amorphous InGaZnO4 generated with a cooling rate of 3 K/ps, O atom (bonded to 1 In, 1 Ga and 2 Zn; 3.04 Å from the defect) at an O vacancy (charge 0; the missing O was bonded to 1 Ga and 2 Zn; nearest metals Ga at 1.4 Å, Zn at 1.8 Å, Zn at 1.9 Å, Ga at 2.9 Å and Ga at 3.0 Å) | DFT (r2SCAN) (remark: not checked against measurements; a learned potential made the glass; with the core hole its sign may differ) | ΔEB(O 1s, initial state) with respect to the pristine-film O average: 0.13 eV | ΔEB(O 1s, initial state) with respect to the same site in the defect-free cell: -0.33 eV